DFT results

Formula & Symmetry & Method & Computed band-gap energy [eV] & experiment \\
\hline
Cl4Zr & No. 13 & r²SCAN0 & 6.05 & - \\
rock-salt SrSe & Fm-3m & DFT (LDA) & 1.91 & band gap = 3.81 eV (NaCl type, single crystal, 2 K, indirect, X conduction band to Gamma valence band) \\